DFT results

We ran r²SCAN+SOC on tetragonal W-Rh-Al compound WRh3Al2 [P4/mmm, no. 123] (remark: doubtful: it includes the strain energy of another functional's geometry) and found that its formation energy is -0.8 eV/atom.
When FeCo3Pd2 [P-3m1] is calculated with PBEsol, the formation energy is 0.1 eV/atom.
When rhombohedral Cd4SnS4Se [R3m, no. 160] is calculated with LDA (remark: doubtful: it includes the strain energy of another functional's geometry), the formation energy is -0.6 eV/atom.
We ran SevenNet-0 (machine-learned potential) on monoclinic Ca-Pd-Au compound Ca2PdAu [P21/m, no. 11] and found that its formation energy is -0.8 eV/atom.
We ran r2SCAN on tetragonal Zr-Pd compound Zr3Pd5 [P4/mmm, no. 123] and found that its formation energy is -0.8 eV/atom.
We ran MACE-MPA-0 (machine-learned potential) on orthorhombic Cd2HgTe3 (cadmium mercury telluride) [Imm2, no. 44] and found that its formation energy is -0.4 eV/atom.
We ran PBEsol on monoclinic Cu2SiTe3 [Cc, no. 9] and found that its formation energy is 0.0 eV/atom.
We ran r²SCAN+SOC on monoclinic Ta-Pt compound Ta5Pt [C2/m, no. 12] (remark: doubtful: it includes the strain energy of another functional's geometry) and found that its formation energy is -0.3 eV/atom.